Calculations on Sc3Te2S2 (C2/m) with the Boltzmann equation for a metal (on r2SCAN's electron-phonon coupling, with PBEsol's spin-orbit correction) yield a r2SCAN electron mean free path at 300 K, including any spin-orbit correction of 8.0 nm, a phonon-limited electrical resistivity at 300 K (r2SCAN, including any spin-orbit correction) of 42.58 micro-ohm cm, a 300 K resistivity of 8-nm-wide square nanowires from r2SCAN, corrected for spin-orbit interaction where applicable of 50.7 micro-ohm cm, an electron Drude lifetime τD at T = 300 K from r2SCAN, with spin–orbit correction if any of 15.0 fs, an electrical resistivity anisotropy ratio (max/min) of 2.08 and an electrical resistivity due to phonon scattering at 300 K along the least resistive direction of 30.40 micro-ohm cm.
Calculations on TaV2C2 (#166) with the Boltzmann equation for a metal (on r2SCAN's electron-phonon coupling, with PBEsol's spin-orbit correction) yield a r2SCAN electron mean free path at 300 K, including any spin-orbit correction of 6.3 nm, a phonon-limited electrical resistivity at 300 K (r2SCAN, including any spin-orbit correction) of 17.64 micro-ohm cm, a 300 K resistivity of 8-nm-wide square nanowires from r2SCAN, corrected for spin-orbit interaction where applicable of 30.7 micro-ohm cm, an electron Drude lifetime τD at T = 300 K from r2SCAN, with spin–orbit correction if any of 12.1 fs, a ρ_max/ρ_min over directions (r2SCAN, SOC-corrected where applicable) of 1.12 and a r2SCAN electron-phonon resistivity at 300 K in the lowest-resistivity direction, including any SOC correction of 16.39 micro-ohm cm.
Calculations on CrB-type YSi with phonons alone in r2SCAN, at 300 K yield a r2SCAN electron mean free path at 300 K, including any spin-orbit correction of 8.4 nm and a phonon-limited electrical resistivity at 300 K (r2SCAN, including any spin-orbit correction) of 23.57 micro-ohm cm.
Calculations on Sc3CuAl3Ge2 (P-62m) with phonons alone in r2SCAN, at 300 K yield a r2SCAN electron mean free path at 300 K, including any spin-orbit correction of 6.2 nm and a phonon-limited electrical resistivity at 300 K (r2SCAN, including any spin-orbit correction) of 31.68 micro-ohm cm.